formula	space group	method	density of states within about 0.4 eV of the Fermi level [states/eV per atom]
ZrPtSe2Te2	P3m1	rVV10	0.271